Calculated properties

With GW (G0W0@PBEsol), we obtain for ordered Zr₀.₅Hf₀.₅O₂ (P4̄m2) (-2% biaxial strain in the (001) plane) a calculated direct band gap of 6.151 eV.
With r2SCANh, we obtain for Hf₂ZrS₃Se₃ (P3m1) (+0.75% biaxial strain in the (0001) plane) a calculated direct band gap of 1.932 eV.
Calculations on ZrSiC₂ (R3m) (+1.5% biaxial strain in the (0001) plane) with PBE0 yield a calculated direct band gap of 2.516 eV.
With GGA-PBEsol, we obtain for TlPbBr3 (Pm-3m) a calculated direct band gap of 1.386 eV.
With HSE, we obtain for Bi₆Se₂Te₇ (C2/m) a calculated direct band gap of 0.899 eV.
With GW (G0W0@PBE), we obtain for ordered Sn₀.₁₂₅Si₀.₈₇₅ (P4̄3m) (+1% biaxial strain in the (001) plane) a calculated direct band gap of 0.565 eV.
With GLLB-SC, we obtain for hexagonal GeSb4Te7 (P-3m1) (-2% biaxial strain in the (0001) plane) a calculated direct band gap of 0.508 eV.
With HSE, we obtain for TiGe (F4̄3m) (remark: doubtful: the step to a band edge, which was taken from another method's bands, may not hold here) a calculated direct band gap of 0.790 eV.
With HSE06@PBE, we obtain for ordered In₀.₅Ga₀.₅P₀.₅As₀.₅ (P3m1) (-2% uniaxial strain along [0001]) a calculated direct band gap of 0.788 eV.
With HSE03, we obtain for SrTiO₃ (Amm2) a calculated direct band gap of 3.720 eV. In the lab, SrTiO3 (Pm-3m) shows a smallest direct gap of 3.74 eV (photoelectrolysis quantum efficiency).
With HSE06+D3(BJ), we obtain for GeSi2O6 (C222) a calculated direct band gap of 6.234 eV.
Calculations on HfSnO4 (Cmmm) (+2.4% uniaxial strain along [100], other dimensions held) with GGA-PBEsol yield a calculated direct band gap of 2.069 eV.
Calculations on ordered MgS₀.₅Te₀.₅ (P3m1) with HSE yield a calculated direct band gap of 2.381 eV.
Calculations on In5Cl9 (R-3c) (+2.4% biaxial strain in the (0001) plane) with DFT-LDA yield a calculated direct band gap of 2.550 eV.
With HSE06@PBE, we obtain for ordered Hf₀.₇₅Zr₀.₂₅O₂ (Amm2) (+1% uniaxial strain along [001]) a calculated direct band gap of 6.479 eV.
Calculations on Ga₅AlP₄As₂ (Cm) (-4.5% biaxial strain in the (100) plane) with GW (G0W0@PBE) yield a calculated direct band gap of 2.035 eV.